| Compound | Symmetry | Method | Magnetization M [μB per atom] |
|---|---|---|---|
| Li₇TlAg₃₂F₄₀ | No. 75 | DFT (r2SCAN) | 0.00 |